{"compound": "clean amorphous HfO₂", "system": "tetrakis(dimethylamido)hafnium adsorbed on a full inhibitor layer of aniline (bound by aniline → C6H6N* + H*; 1.7 per nm²), cell footprint 1.19 nm²", "method": "r²SCAN+rVV10", "remark": "one patch of a glass that a learned potential made", "d_min(N_molecule–Hf_surface) [Å]": 2.33, "d_min(Hf_molecule–O_surface) [Å]": 2.24, "Δz of the precursor's Hf from the undisturbed layer's top heavy atom, positive above it [Å]": -1.0, "net Bader charge of the adsorbed molecule [e]": 0.06}
{"compound": "clean TiN(100) surface", "system": "bis(ethylcyclopentadienyl)ruthenium adsorbed on a full inhibitor layer of octylphosphonic acid (bound by OctPO3H2 → PC8H18O3* + ½ H2; 5.0 per nm²), less one molecule per cell,, 1.78 nm² surface unit cell, gas-phase pressure of 10 Pa", "method": "transition-state theory on r²SCAN+rVV10", "remark": "not checked against measurements; its electronic state is in doubt; with estimated vibrations", "log10 of the equilibrium fractional coverage by the intact molecule at 250 °C, ignoring reactions": -9.5}